AlN (F-43m), oxygen replacing nitrogen (O<sub>N</sub>), 1 in 27
functional: AM05
remark: doubtful
total spin moment per cell: 0.307 μB
max. atomic spin moment m<sub>s</sub>: 0.011 μB